| crystal | case | functional | remark | substrate-clamped piezoelectric constant d$_{33}$,f in the out-of-plane direction [pm/V] |
|---|---|---|---|---|
| wurtzite AlN | (0001) film at -3% biaxial strain, single domain | DFT-r2SCAN | not checked against measurements | 2.08 |